DFT results

one Co adatom on a free-standing one-layer h-BN sheet with a single B vacancy whose 3 rim atoms are O in place of the host atoms, relaxed adsorption geometry by r2SCAN+rVV10 => electrons lost by Co according to Bader charge analysis 0.10 e, Hirshfeld magnetic moment of Co 2.79 Bohr magnetons, total spin moment of the cell 3 Bohr magnetons, nearest-neighbour Co–O distance 2.25 angstrom
hydroxylated α-cristobalite SiO₂(101) with 4.9 single silanols per nm², reaction O-H* + SiMe3(OMe) → O-SiMe2(OMe)* + CH4 (first ligand exchange), surface cell area 1.63 nm² by ωB97M-V//r2SCAN+rVV10 with a CCSD(T) cluster correction (remark: not checked against measurements) => adsorption energy prior to reaction, negative for binding -0.81 eV, net reaction energy including product desorption, from separated reactants to separated products -1.91 eV, energy of reaction from isolated reactants to adsorbed products, before any product desorbs -2.11 eV, energy of desorption of the gaseous product 0.19 eV
a-TiO₂ with a surface OH coverage of 4.1 per nm², HfCl4 adsorbed on a full inhibitor layer of 3-hexyne (bound by hexyne + H* → C6H11*; 2.7 per nm²), 1.46 nm² supercell, gas pressure 10 Pa by transition-state theory on rev-vdW-DF2//r2SCAN+rVV10 (remark: not checked against measurements; one patch of a glass that a learned potential made; with estimated vibrations) => log10(equilibrium coverage) of the molecularly adsorbed species at 250 °C, as a fraction of sites and with reactions neglected 0.0
polar orthorhombic (Pca21) ZrO2 with Sc on 6.25% of the cation sites and compensating vacancies on 1.56% of the O sites, (111) film at -1% biaxial strain, one quasi-random Zr30Sc2O63 cell, single domain, axis 1 the long one and 3 along the polarization as counted from fluorite by LDA (remark: not checked against measurements) => effective piezoelectric coefficient d33,f of a clamped film along the film normal -1.87 pm/V
freestanding ZrO₂ membrane with (100) faces and 4 cation layers, derived from the centrosymmetric Pbcn polymorph, hkl relative to a 5.0 Å × 5.6 Å × 5.2 Å cell, unpassivated by one-shot HSE06 on r2SCAN+rVV10 orbitals and geometries (remark: not checked against measurements) => parent bulk phase energy with the monoclinic (P21/c) bulk set to zero 108.6 meV per cation
gas-phase ion-pair formation e⁻ + GeH2(iPr) → GeH(iPr)⁺ + H⁻ + e⁻ by CCSD(T)//ωB97X-D3(BJ) (remark: not checked against measurements) => thermodynamic energy threshold E_thr at 0 K 9.75 eV
2H-MoS2 in P63/mmc, C on S's site next to N on S's site, 2H polytype, at the measured lattice, charge -1, atom: C with 1 N at 1.58 Å and 3 Mo at 2.02 Å, part of the defect by r2SCAN ΔSCF (remark: such values missed their lab check) => C 1s core-level shift with respect to C_S in the -2 charge state 1.82 eV, initial-state component of the C 1s XPS chemical shift, referenced to carbon substituting for sulfur in the -2 charge state 1.32 eV, final-state screening term in ΔEB(C 1s) relative to C_S(q = -2) 0.50 eV
Hf₀.₅Zr₀.₅O₂:Ba (Pca2₁, 3.12% cation-site substitution, 1.56% of O sites vacant for charge balance), single-domain (111) epitaxial film at -1% in-plane biaxial strain, single Zr₁₆Hf₁₅BaO₆₃ SQS, 1 ∥ long axis, 3 ∥ polarization defined relative to the fluorite phase by PBEsol (remark: not checked against measurements) => piezoelectric coefficient e33 -1.68 C/m², piezoelectric coefficient e31 -1.33 C/m², piezoelectric coefficient e32 -1.79 C/m², piezoelectric coefficient e15 -0.20 C/m², piezoelectric coefficient e24 0.66 C/m²